CaLaAgSe$_3$ (Cmcm, No. 63), neutral Ag on the La site (Ag$_{\mathrm{La}}$), 36-atom supercell, elemental reference states | PET-OMat-S (machine-learned potential) (remark: doubtful: the cell's symmetry or starting geometry may have kept it from a lower structure) | defect formation energy: 6.0 eV
ScMoB2 (Amm2), neutral Mo vacancy, 28-atom cell, from the pure elements | DFT-PBEsol | defect formation energy: 4.3 eV